DFT results

## ordered PdIn0.5Ga0.5 (P63/mmc, no. 194)
r2SCAN meta-GGA results
shear modulus of elasticity: 45.4 GPa
tensile modulus: 122 GPa
Poisson coefficient: 0.34
ρ: 9.62 g/cm³
inverse volume compressibility: 125 GPa
universal anisotropy index A^U: 0.68